With rev-vdW-DF2//r2SCAN+rVV10, we obtain for the etch step *MoOCl2 + *Cl → MoOCl3(g) (the Mo is an adatom, and takes Cl from the terrace) on Mo(110) with a terrace Cl density of 3.6 per nm² (surface area of 1.12 nm² per cell) (remark: not checked against measurements; a structure isn't fully relaxed) a ΔEr to the lowest-energy adsorbed product found of 0.45 eV.
Calculations on the decomposition of adsorbed cyclo[CH(SiCl3)CHCHCHCH] to surface-bound cyclopentadienyl and SiCl3 on the silicon-terminated (10-11) face of hexagonal MoSi2 with r2SCAN+rVV10//rev-vdW-DF2 (remark: not checked against measurements) yield a ΔE_rxn (species adsorbed separately) of 0.35 eV.
With optB88-vdW//rev-vdW-DF2, we obtain for the N-transfer step from adsorbed HCN to the Ru(10-11) surface, HCN* → CH* + N* (remark: not checked against measurements) a ΔE_rxn (species adsorbed separately) of -1.06 eV.
With rev-vdW-DF2, we obtain for the reaction CO* → C* + O* on Rh(111) precovered with 9.9 CO per nm² (1.01 nm² cell) (remark: not checked against measurements) a ΔE_rxn (species adsorbed separately) of 1.74 eV.
Calculations on the reaction OH* + nPrCOOH → C4H7O2* + H2O (nPrCOOH = butanoic acid) on methylated a-SiO2 representing SiOCH, with surface densities of 2.8 nm⁻² for Si-CH3 and 1.4 nm⁻² for OH (A = 1.45 nm² per cell) with rev-vdW-DF2//r2SCAN+rVV10 (remark: not checked against measurements; one patch of a glass that a learned potential made; the slab may have a lower form) yield a ΔE_rxn (separated reactants → adsorbed products) of -0.37 eV, a reaction energy from the separated reactants to the separated products of 0.00 eV and a desorption energy E_des of the gas-phase product of 0.37 eV.
Calculations on the etch step *Hf + *OH + HCl(g) → *Hf-Cl + H2O(g) (HCl turning OH into H2O; once the site has reacted with 1 HCl) on HfO2(-111) (monoclinic phase, bare surface) (surface area of 1.31 nm² per cell) with r2SCAN+rVV10 (remark: not checked against measurements; other bonds change too) yield a reaction energy from the separated reactants to the separated products of -0.17 eV and a desorption energy of the product molecule of 0.73 eV.
Calculations on the reaction Sc(Me-amd)(Cp)* → Sc(Me-amd)* + (Cp)* on Al/Sc-terminated Al3Sc(111) (Me-amd: N,N'-dimethylacetamidinate) with rev-vdW-DF2 (remark: this method puts whole depositions too far uphill) yield a ΔE_rxn (species adsorbed separately) of 0.80 eV.
With RPBE//r2SCAN+rVV10, we obtain for the etch step (*Si)SiCl3 → *SiCl + SiCl2(g) (SiCl2 leaving; once the site has reacted with 2 HCl) on (2×1)-reconstructed Si(100) carrying one H on every dimer atom (surface area of 1.18 nm² per cell) (remark: r2SCAN+rVV10 missed its lab check on desorption) an overall reaction energy to the desorbed products of 0.73 eV and a desorption energy of the product molecule of -0.16 eV.
With optB88-vdW//rev-vdW-DF2, we obtain for the reaction Al(Me-amd)Cl* → Al(Me-amd)* + Cl* on Al-terminated RuAl(100) (Me-amd: N,N'-dimethylacetamidinate) (remark: this method puts whole depositions too far uphill) a ΔE_rxn (species adsorbed separately) of 0.21 eV.
With rev-vdW-DF2, we obtain for the step in which adsorbed NCHO and adsorbed O react to give adsorbed NCO and adsorbed OH on Cu(111) (remark: not checked against measurements) a ΔE_rxn (species adsorbed separately) of -1.01 eV.
Calculations on the surface dissociation step SiF3CH3* + * → SiF2CH3* + F* on Ni/Si-terminated NiSi(111) with rev-vdW-DF2 (remark: not checked against measurements) yield a ΔE_rxn (species adsorbed separately) of -0.86 eV.
With RPBE//rev-vdW-DF2, we obtain for the reaction Al(CH3)2Cl* → Al(CH3)2* + Cl* on W(110) (remark: this method puts whole depositions too far uphill) a ΔE_rxn (species adsorbed separately) of -0.31 eV.
Calculations on the surface dissociation step AlH3Cl* + * → AlH3* + Cl* on Al/Rh-terminated RhAl(110) with rev-vdW-DF2 (remark: this method puts whole depositions too far uphill) yield a ΔE_rxn (species adsorbed separately) of 0.22 eV.
With HSE06-D3(BJ)//r2SCAN+rVV10, we obtain for the reaction O-H* + MoCp2H2 → O-MoH(C5H5)2* + H2 (MoCp2H2 = bis(cyclopentadienyl)dihydridomolybdenum) on β-Si3N4(0001) with 6.0 OH and 6.0 NH per nm² (1.50 nm² cell) (remark: not checked against measurements; the slab has a lower form) a ΔE_rxn (separated reactants → adsorbed products) of -0.51 eV, a reaction energy from the separated reactants to the separated products of -0.42 eV and a desorption energy E_des of the gas-phase product of 0.09 eV.
Calculations on AlCl2I(ads) → AlClI(ads) + Cl(ads) on Al-terminated θ-phase CuAl2(001) with optB88-vdW//rev-vdW-DF2 (remark: this method puts whole depositions too far uphill) yield a ΔE_rxn (species adsorbed separately) of 0.04 eV.
With HSE06-D3(BJ)//r2SCAN+rVV10, we obtain for the reaction SbH3(g) → SbH2* + H* (dissociative adsorption; SbH2 goes to the Ge atom and H to the Si atom) at neighbouring atoms of two dimers in one row (bare Si and bare Ge) on clean Si(001)-(2×1) surface (A = 2.36 nm² per surface cell) (remark: not checked against measurements) a product energy referenced to the separated reactants of -2.30 eV.
Calculations on the reaction SiMe3Cl → SiMe3* + Cl* (SiMe3Cl = chlorotrimethylsilane) on bare TiN(100) (1.16 nm² cell) with rev-vdW-DF2//r2SCAN+rVV10 (remark: not checked against measurements) yield a ΔE_rxn (separated reactants → adsorbed products) of -0.65 eV.
Calculations on the reaction acac* + O* → CH3C(O)CHC(CH2)O* + OH* on Ni(111) (acac: acetylacetonate) with r2SCAN+rVV10//rev-vdW-DF2 (remark: not checked against measurements) yield a ΔE_rxn (species adsorbed separately) of -0.08 eV.
With r2SCAN+rVV10//rev-vdW-DF2, we obtain for the splitting of CH3NCN* into CH3N* and CN* on the CoSi2(111) surface with silicon as the outermost layer (remark: not checked against measurements) a ΔE_rxn (species adsorbed separately) of 0.49 eV.